First-principles data

formula & case & method & Wiberg bond index of the In–P bond to the leaving group & IAO atomic charge at the In centre [e] & net atomic charge of the leaving P from IAO population analysis [e] & Wiberg bond order (WBO) of the forming indium–oxygen bond \\
\hline
transition state in the aqueous cleavage of the In-P bond of In(OH)2(H2O)-PH2 (a cluster model of InP) by water & no further explicit waters, etchant at 1 mol/L, hydrolysis; at this point: In-O forms, In-P breaks and H transfer & ωB97M-V/SMD//B3LYP-D4 & 0.20 & 1.60 & -0.34 & 0.27 \\